Computed values

Crystal	Symmetry	System	Theory	non-dissociative CH₄ adsorption energy for structures optimised and evaluated with a machine-learning interatomic potential [eV]
La₂TiVO₆(111)	P2₁/c	-	PET-MAD	-0.53
Ta₂V₃Si(112̄0)	P6₃/mmc	-	PET-MAD	-0.44
PbZr2O6	P21/c	(31-1) surface	PET-MAD	-0.34
Li₂ZnNi₃O₈(100)	P2₁3	-	PET-MAD	-0.18
Sr₁₁Ta₃O₁₈(100)	C2/c	-	PET-MAD	-0.55